Calculated properties

Task: estimate the HSE06@PBE result for the (010) surface of monoclinic KO3Cl [P21/m] (11.2 Å film).
Answer: E_vac − E_VBM 7.80 eV

Task: estimate the HSE06@PBE result for the (100) surface of Si3C2Ge [C2] (5.0 Å film).
Answer: E_vac − E_VBM 4.45 eV

Task: estimate the DFT-PBEsol result for Fe substituting for Pt (site 2 of 3) in Pt3PdSi4 [Pm] (1 in 12).
Answer: lattice parameter a 5.526 Å, b lattice parameter 3.538 Å, c-axis length 5.963 Å, ⟨dNN⟩ (dopant site, 10-fold coordination) 2.563 Å and relative variation of the volume per atom -1.531 %

Q: What does HSE03 give for AlB5As6 [Pm, no. 6]?
A: The calculated energy gap is 1.02 eV.

Q: What does SCAN give for a neutral vacancy on the fluorine sublattice in Rb2SnF6 [P-3, no. 147] (pure-element reservoirs, 27-atom supercell) (remark: doubtful: it includes the strain energy of another functional's geometry)?
A: The defect formation enthalpy ΔHf is 4.96 eV.

Q: What does DFT (r2SCAN) give for a (11-20)-oriented AlB2-type VB2 surface (7.5 Å thin film) (remark: doubtful: it includes the strain energy of another functional's geometry)?
A: The surface energy σ is 3.20 J/m².

Q: What does DFT-PBE give for Co substituting for Ni in TaNiAl2 [I-4m2] (1 in 9)?
A: The electronic density of states near the Fermi level (within about 0.4 eV) is 0.751 states/eV per atom.

Task: estimate the DFT-PBE result for TaTiO4 [Cmmm].
Answer: lattice parameter a 6.678 Å, b lattice parameter 6.814 Å, c-axis length 3.022 Å, ρ 7.072 g/cm³, average distance from each atom to its closest neighbor 2.018 Å and average bond length from Ta to its 6 closest atoms 2.025 Å

Q: What does MACE-MPA-0 (machine-learned potential) give for TiSiO4 [P2, no. 3]?
A: The B0 is 20 GPa.

Q: What does PBE+D3(BJ) give for a nanosheet of HfTe2 [P-3m1, no. 164] (2-layer)?
A: The cleavage energy Ecl is 0.54 J/m².

Task: estimate the MACE-MPA-0 (machine-learned potential) result for Y2PBr2Cl [P4/mmm, no. 123].
Answer: C44 10.48 GPa, highest phonon frequency at q = 0 for the cell used in the calculation 234.2 cm-1 and alloy formation enthalpy from the P4/mmm parent compounds Y2PCl3 and Y2PBr3 -10.01 meV atom⁻¹

Task: estimate the PBE+D3(BJ) result for a neutral tin antisite on the titanium site in TiSnS2Se2 [P3m1, no. 156] (24-atom simulation cell).
Answer: average nearest-neighbor outward relaxation at the defect site 0.119 Å and maximum host-atom displacement 0.183 Å